First-principles data

r2SCAN gives the (110) surface of zinc tin oxide (ZnSn2O5) (Cmcm) an E_vac − E_VBM of 6.48 eV.

r2SCAN+rVV10 predicts that the (11-21) surface of ordered Hf0.25Ti0.75 (P6/mmm) has a specific surface energy of 2.28 J m⁻².